crystal, system, theory, remark, local spin population from Voronoi analysis [electrons]
ferroelectric orthorhombic HfO2, "F_O–La_Hf pair, charge +1, spin 1/2, on the O site with 3 Hf at a mean 2.10 Å, about C1 symmetry, nucleus: F with 2 Hf at 2.11 to 2.18 Å and 1 La at 2.46 Å, part of the defect, 3.41 Å from the atom with the most spin", PBEsol on HSE06 geometries, "a lower, rearranged state exists; the electron may be partly the host's own", 0.000